formula, space group, case, functional, result
AlBNP, "P3m1, trigonal", on the lattice of GaBNP, optB88-vdW, density of states within about 0.2 eV of the Fermi level 0.137 states/eV per atom
NbTaC2, "P-6m2, hexagonal", -, LDA+SOC, density of states within about 0.2 eV of the Fermi level 0.410 states/eV per atom; mean Fermi velocity 4.332 10⁵ m/s